At the r2SCAN level, Sr2CuGa3Sn4 (space group P-4m2) shows an interband ε2 at 3 eV of 18 and an interband ε2 at 5 eV of 5.5. At the r2SCAN level, LaMg3Ru (space group P2_1/m) shows an interband ε2 at 3 eV of 12 and an interband ε2 at 5 eV of 4.9. At the r2SCAN level, AcFeCoB2 (space group I-4m2) shows an interband ε2 at 3 eV of 11 and an interband ε2 at 5 eV of 7.9. At the r2SCAN level, Ta14NbAl (space group Cmmm) shows an interband ε2 at 0.5 eV of 131, an interband ε2 at 0.75 eV of 60, an interband ε2 at 1 eV of 37, an interband ε2 at 1.25 eV of 28, an interband ε2 at 1.5 eV of 23 and an interband ε2 at 2 eV of 14.